SevenNet-0 (machine-learned potential) run on ordered Sc0.5In0.5N (C2/c), neutral vacancy on the N sublattice (next to 4 In and 2 Sc), 32-atom supercell, elemental reference states finished: E_f = 2.0 eV
r²SCAN+D3(BJ)-ATM run on ScGaAlInN4 (Pm) finished: calculated maximum gap around the Fermi energy = 2.215 eV, calculated energy of the lowest unoccupied state relative to the highest occupied state = 2.215 eV
DFT (PBEsol) run on Co-Cu-Al compound CoCu2Al2 (I4mm), (110) face, 8.4 Å thin film finished: density of electronic states g(E) within roughly 0.2 eV on either side of the Fermi level = 0.579 states/eV per atom, maximum local spin moment = 0.000 μ_B
DFT (PBEsol) run on Ta-V-W compound Ta3VW4 (P4/mmm) finished: C33 = 395.5 GPa, C44 = 62.85 GPa, Poisson's ratio from the Hill-averaged bulk and shear moduli = 0.369, polycrystalline longitudinal elastic wave velocity vl = 4.579 km/s, transverse elastic wave velocity in the polycrystal = 2.086 km/s, Debye temperature (elastic) = 278.0 K
hybrid DFT (HSE06) run on rubidium silver chloride (Rb2AgCl7) (C2/m), (100) face, 10.0 Å thin film finished: average nearest-neighbor distance = 2.487 Å, slab thickness d between the centres of the outermost atoms = 10.53 Å, smallest interatomic separation = 2.162 Å
hybrid DFT (HSE06) run on BeTl2GeTe4 (I-42m), (001) surface, 9.8 Å film finished: surface energy per unit area = 0.5 J m-2
MS-PBEl run on Ag2ClF2 (Fddd), (001) face, 9.5 Å thin film finished: density of electronic states g(E) within roughly 0.2 eV on either side of the Fermi level = 0.594 states/eV per atom
r²SCAN+D3(BJ)-ATM run on ordered Mg0.25Zn0.75O (Pmc21), N substitutional on O (site 1 of 4), 12.5% N doping finished: calculated energy of the lowest unoccupied state relative to the highest occupied state = 0.000 eV